| crystal | symmetry | case | method | result |
|---|---|---|---|---|
| Ti$_{4}$CrN$_{4}$ | I4/m | - | PET-OMat-S (machine-learned potential) | min. optical phonon freq. at Γ (imag. as negative) 88.90 cm^-1 |
| LiCuSO4 | I-4 | - | GGA-PBEsol | min. optical phonon freq. at Γ (imag. as negative) 94.56 cm^-1; orientationally averaged electronic relative permittivity ε$_{r}$,∞ 2.875; directionally averaged long-wavelength refractive index 1.696 |
| Ge$_{2}$STe | R3m | +1.5% isotropic strain within the (0001) plane | GGA-PBEsol | min. optical phonon freq. at Γ (imag. as negative) -53.45 cm^-1 |
| VCo$_{5}$Al$_{2}$ | R$\bar{3}$m | - | MACE-MPA-0 (machine-learned potential) | min. optical phonon freq. at Γ (imag. as negative) 115.4 cm^-1 |
| W2Co3Cu | R-3m | - | HSE06 | min. optical phonon freq. at Γ (imag. as negative) 116.5 cm^-1 |
| Hg$_{2}$Li$_{2}$SrP$_{2}$ | R$\bar{3}$m | - | MACE-MPA-0 (machine-learned potential) | min. optical phonon freq. at Γ (imag. as negative) 42.83 cm^-1 |
| In$_{2}$VAsO$_{8}$ | I$\bar{4}$ | - | CHGNet 0.3.0 (machine-learned potential) | min. optical phonon freq. at Γ (imag. as negative) 95.04 cm^-1 |
| C$_{2}$H$_{8}$IN | C2/m | pressurized to 1.5 GPa | HSE06+D3(BJ) | min. optical phonon freq. at Γ (imag. as negative) 43.03 cm^-1 |